Computed values

When intact adsorbed HNEtMe on clean Ru(0001) surface (adsorbate coverage of 0.99 per nm²) is calculated with r2SCAN on r2SCAN+rVV10 geometries, the work function with the adsorbate present is 3.87 eV.